tetragonal InN₄Sc₂Y (space group I4̄m2, #119), uniaxial [001] strain of -2%
functional: PBEsol
E(ε) − E(0): 4.920 meV/atom
axial stress under uniaxial loading (tensile positive): -6.427 GPa

monoclinic MnTe₃Zn₂ (space group Cm, #8), uniaxial [100] strain of +1.6%
functional: PET-OMat-S (machine-learned potential)
E(ε) − E(0): 1.073 meV/atom
axial stress under uniaxial loading (tensile positive): 0.715 GPa

Hf5Nb3C8 (space group P4/mmm), +1.5% biaxial strain in the (100) plane, other dimensions held
functional: PET-MAD-S 1.6 (machine-learned potential)
E(ε) − E(0): 9.698 meV/atom
average in-plane normal stress (+ tensile, − compressive): 8.357 GPa

cesium tin(IV) iodide double perovskite, +2% strain along [001], no Poisson relaxation
functional: PBEsol
E(ε) − E(0): 0.671 meV/atom
axial stress under uniaxial loading (tensile positive): 0.268 GPa

cubic BiBr₆Cs₂Tl (space group Fm3̄m, #225), (001)-plane biaxial strain: +1.5%, cell clamped out of plane
functional: PET-OMat-S (machine-learned potential)
E(ε) − E(0): 2.067 meV/atom
average in-plane normal stress (+ tensile, − compressive): 0.475 GPa

monoclinic MoTaW₂ (space group P2/m, #10), uniaxial [010] strain of +2%
functional: SevenNet-0 (machine-learned potential)
E(ε) − E(0): 2.882 meV/atom
axial stress under uniaxial loading (tensile positive): 2.852 GPa

trigonal In₃Ni₂ (space group P3̄m1, #164), (112̄0) plane strained biaxially by +1.5%
functional: MACE-MPA-0 (machine-learned potential)
E(ε) − E(0): 3.997 meV/atom
average in-plane normal stress (+ tensile, − compressive): 2.262 GPa

orthorhombic CN₇Ti₈ (space group Cmmm, #65), (001) plane strained biaxially by +3%
functional: PET-OMat-S (machine-learned potential)
E(ε) − E(0): 28.29 meV/atom
average in-plane normal stress (+ tensile, − compressive): 14.49 GPa